Calculated properties

| Crystal | Space group | System | Method | Remark | Result |
|---|---|---|---|---|---|
| pristine Ta(110) | - | ordered monolayer of the thiol C11H24S (R-SH → RS* + ½ H2, R = undecyl), molecular coverage 5.21 nm⁻², 2 per periodic cell | rev-vdW-DF2 | this kind of calculation missed its lab check; such changes were mostly too negative | work function change upon coating -2.50 eV |
| protonolysis reaction TaF₅(g) + CH₃SH(g) → Ta(CH₃S)F₄(g) + HF(g) | - | - | collision-limit rate theory on CCSD(T)//ωB97X-D3(BJ) | the same calculation in ωB97M-V missed its lab check on rates; no saddle was found, and the real rate may be far lower | base-10 logarithm of an upper limit to the limiting high-pressure rate constant k∞ in cm³ molecule⁻¹ s⁻¹ at 100 °C -18.4; base-10 logarithm of an upper limit to the limiting high-pressure rate constant k∞ in cm³ molecule⁻¹ s⁻¹ at 200 °C -16.6; base-10 logarithm of an upper limit to the limiting high-pressure rate constant k∞ in cm³ molecule⁻¹ s⁻¹ at 300 °C -15.4; base-10 logarithm of an upper limit to the limiting high-pressure rate constant k∞ in cm³ molecule⁻¹ s⁻¹ at 400 °C -14.5 |
| Ge at the Σ17 (410)[001] symmetric tilt grain boundary in fcc Cu | - | one solute atom per 0.79 nm² | GGA-PBEsol | the same calculation in r2SCAN missed its lab check | solute binding energy at the most stable site relative to a substitutional site in bulk Cu, negative if bound -0.36 eV |
| SrTiO₃ in the cubic Pm-3m structure with 6.25% of the Ti atoms replaced by Ce (1.0×10²¹ cm⁻³) | - | neutral dopants arranged periodically, fixed undoped r2SCAN cell, without spin-orbit interaction | TASK on r²SCAN geometries | not checked against measurements; forms that distort the whole host were lower | zone-folding-corrected conduction-band group velocity relative to the undoped band's, at the Fermi level that one electron per dopant would give 1; unfolded conduction-band spectral weight at the Fermi level expected for one electron per dopant 70 %; Ce contribution to the conduction band at the energy reached by filling it with one electron per dopant 0.4 %; conduction-band character from the original atom on the dopant site before substitution, at the one-electron-per-dopant Fermi level 6.0 % |
| sigma-5 (210)[001] symmetric tilt grain boundary in fcc Al with O impurity | - | 1 solute atom per 0.89 nm² | r2SCAN meta-GGA | not checked against measurements | free surface segregation energy E_seg (bulk Al interstitial reference, most stable site on either fracture surface, exothermic negative) -0.54 eV |
| N2O adsorbed on Mo(110) precovered with 1.8 CH2CHCHCH2 per nm² | - | 1.12 nm² cell | r²SCAN+rVV10//rev-vdW-DF2 | the same calculation in rev-vdW-DF2 missed its lab check on clean surfaces; the layer rearranges into a higher form than its reference, and a lower one may exist; an adsorbed state may be short-lived; it may split as it lands; the layer has a lower arrangement that the search missed | Ead (negative = bound) -3.08 eV |
| a Si vacancy near the interface of SiO2 on Si0.75Ge0.25(110) strained to Si | - | 8.7 Å into the Si0.75Ge0.25 from interface 1, at a site bonded to 4 Si | HSE06 hybrid DFT | one site in one model; one charge is only metastable; a nearby site is lower; a lower state of another sort isn't counted; not converged with the cell's size; this method missed its lab check | (+2/+1) charge transition level above the VBM of Si₀.₇₅Ge₀.₂₅ -0.35 eV; trap level (+2/+1) below EC of Si₀.₇₅Ge₀.₂₅ 1.24 eV; (+2/+1) charge transition level above the VBM of amorphous SiO₂ 3.48 eV; E_CBM(a-SiO₂) − ε(+2/+1) 3.99 eV; (+1/0) charge transition level above the VBM of Si₀.₇₅Ge₀.₂₅ -0.25 eV; trap level (+1/0) below EC of Si₀.₇₅Ge₀.₂₅ 1.15 eV |
| tetragonal Ti₂N (titanium nitride) | P4₂/mnm, no. 136 | Fe diffusion by exchange with a vacancy, substituting for Ti, as a complex with a vacant Ti site | r2SCAN meta-GGA | - | Fe magnetic moment at the saddle point 2.47 μB; transition-state relaxation volume -5.5 Å³; minimum Fe-N distance at the transition state 1.99 Å |